First-principles data

We ran r2SCAN meta-GGA on CaPd<sub>3</sub>As<sub>2</sub> [C2/m] and found that its magnetic moment is 0.0 μ_B/atom.

When scheelite lanthanum orthoniobate is calculated with r2SCAN meta-GGA, the magnetic moment is 0.0 μ_B/atom.

We ran r2SCAN meta-GGA on Pr<sub>24</sub>Mg<sub>7</sub>Ir [P4/mmm] (remark: 4f moments left out) and found that its magnetic moment is 0.0 μ_B/atom.

When Ba7CrNb4V4O24 [C2] is calculated with HSE06 hybrid DFT, the magnetic moment is 0.0 μ_B/atom.

When Zr6ON5 [Cmc21] is calculated with r2SCAN meta-GGA, the magnetic moment is 0.0 μ_B/atom.

We ran HSE06 hybrid DFT on Cu<sub>2</sub>BeGeS<sub>4</sub> [I-42m] and found that its magnetic moment is 0.0 μ_B/atom.

When KNd(SO<sub>4</sub>)<sub>2</sub> [C2/m] is calculated with r2SCAN meta-GGA (remark: 4f moments left out), the magnetic moment is 0.0 μ_B/atom.

We ran r2SCAN+U on Ba<sub>3</sub>HoCr<sub>4</sub>(PO<sub>4</sub>)<sub>8</sub> [C2] (remark: 4f moments left out; the magnetic order is undecided) and found that its magnetic moment is 0.2 μ_B/atom.

We ran r2SCAN meta-GGA on UHfZr<sub>2</sub>N<sub>4</sub> [R3m] (remark: the magnetic order is undecided) and found that its magnetic moment is 0.3 μ_B/atom.

When Pd<sub>4</sub>CuSb [Cmmm] is calculated with r2SCAN meta-GGA, the magnetic moment is 0.0 μ_B/atom.

We ran r2SCAN meta-GGA on Pt2NiGe [I4/mmm] and found that its magnetic moment is 0.0 μ_B/atom.

We ran r2SCAN meta-GGA on Ga<sub>2</sub>MoO<sub>6</sub> [P4<sub>2</sub>/mnm] and found that its magnetic moment is 0.0 μ_B/atom.

When 1T-moly disulfide is calculated with r2SCAN+D4, the magnetic moment is 0.0 μ_B/atom.

We ran r2SCAN meta-GGA on La<sub>4</sub>RuAg [F-43m] and found that its magnetic moment is 0.0 μ_B/atom.

We ran r2SCAN meta-GGA on Cu<sub>2</sub>CdGeTe<sub>2</sub>Se<sub>2</sub> [Fmm2] and found that its magnetic moment is 0.0 μ_B/atom.

When Mn<sub>3</sub>N<sub>4</sub> [Pnma] is calculated with r2SCAN meta-GGA, the magnetic moment is 0.0 μ_B/atom.

When Cd2Sb2O7 [Imma] is calculated with r2SCAN meta-GGA, the magnetic moment is 0.0 μ_B/atom.

We ran HSE06 hybrid DFT on NaBa<sub>7</sub>Nb<sub>4</sub>V<sub>4</sub>O<sub>24</sub> [Cm] and found that its magnetic moment is 0.1 μ_B/atom.

We ran r2SCANh on ordered Ga<sub>0.5</sub>Al<sub>0.5</sub>N [P3m1] and found that its magnetic moment is 0.0 μ_B/atom.

When HoBa2Cl7 [P21/c, #14] is calculated with r2SCAN meta-GGA (remark: 4f moments left out), the magnetic moment is 0.0 μ_B/atom.

When Ag8Hf3Sn(PO4)8 [P-1] is calculated with r2SCANh, the magnetic moment is 0.0 μ_B/atom.

When Ba<sub>2</sub>TmBiO<sub>6</sub> [R-3] is calculated with r2SCAN meta-GGA (remark: 4f moments left out), the magnetic moment is 0.0 μ_B/atom.

When Bi<sub>3</sub>Al<sub>5</sub>O<sub>12</sub> [Ia-3d] is calculated with HSE06 hybrid DFT, the magnetic moment is 0.0 μ_B/atom.

We ran r2SCAN meta-GGA on Ag<sub>16</sub>PtTa<sub>15</sub>O<sub>48</sub> [R-3] and found that its magnetic moment is 0.0 μ_B/atom.

We ran HSEsol on Cu7MgIn8Te16 [I-4] and found that its magnetic moment is 0.0 μ_B/atom.

When CuHgInTe3 [C2221] is calculated with HSE06+D3, the magnetic moment is 0.0 μ_B/atom.

We ran r2SCAN meta-GGA on ordered Mg<sub>0.5</sub>Cd<sub>0.5</sub>Te [P-4m2] and found that its magnetic moment is 0.0 μ_B/atom.

When yttrium cyanamide [C2/m] is calculated with r2SCANh, the magnetic moment is 0.0 μ_B/atom.

We ran r2SCAN+rVV10 on Cu<sub>2</sub>ZnSnTe<sub>2</sub>Se<sub>2</sub> [P1] and found that its magnetic moment is 0.0 μ_B/atom.

We ran optB86b-vdW on ScSbS3 [R3m] and found that its magnetic moment is 0.0 μ_B/atom.

We ran r2SCAN+rVV10 on Cs2In7Sb [P4mm] and found that its magnetic moment is 0.0 μ_B/atom.

When titanium monosilicide [Cmcm] is calculated with r2SCAN meta-GGA, the magnetic moment is 0.0 μ_B/atom.